Calculated properties

DFT-PBEsol gives a free-standing 2D crystal of PtSe2 an EA of 4.37 eV.
PBE+D3 gives a free-standing 2D crystal of Ga2SeS (biaxial in-plane strain ε = +4%) (remark: doubtful) an EA of 4.29 eV.
HSE06@PBE predicts that a free-standing 2D crystal of Hf3S4Se2 (biaxial in-plane strain ε = -0.75%) has an EA of 4.66 eV.
LDA+U gives a sheet of CrMoO6 (remark: doubtful) an EA of 7.70 eV.
rSCAN gives a free-standing 2D crystal of CuF2 (biaxial in-plane strain ε = -1.2%) an EA of 6.47 eV.
DFT-HSE06 gives a free-standing 2D crystal of NiO2 (biaxial in-plane strain ε = +3%) an EA of 6.84 eV.
DFT-PBE gives a free-standing 2D crystal of BiSb3Se6 an EA of 5.00 eV.
DFT-PBE gives a free-standing 2D crystal of PtHfS4 an EA of 5.13 eV.
DFT-PBEsol gives a sheet of GeBi2Te4 an EA of 4.23 eV.
PBE0@PBE gives a sheet of GaTe an EA of 2.86 eV.
DFT (LDA) predicts that a free-standing 2D crystal of MoS2 (in-plane uniaxial ε = +1.6%, ⊥ shortest lattice translation) has an EA of 4.33 eV.
DFT-r2SCAN gives a free-standing 2D crystal of MoWS4 an EA of 4.24 eV.
HSE06@PBE predicts that a free-standing 2D crystal of Ga5AlSe6 (biaxial in-plane strain ε = +0.75%) (remark: doubtful) has an EA of 3.67 eV.
WC predicts that a free-standing 2D crystal of ZrSSe (remark: doubtful) has an EA of 5.18 eV.
DFT-PBE predicts that a free-standing 2D crystal of Sb6STe8 (biaxial in-plane strain ε = +2.4%) has an EA of 4.62 eV.
HSE06@PBE gives a free-standing 2D crystal of CdI2 an EA of 3.59 eV.